Mo3Zn2Li2N6 in P3m1 by DFT-PBEsol -> volume 9.3 Å³ per atom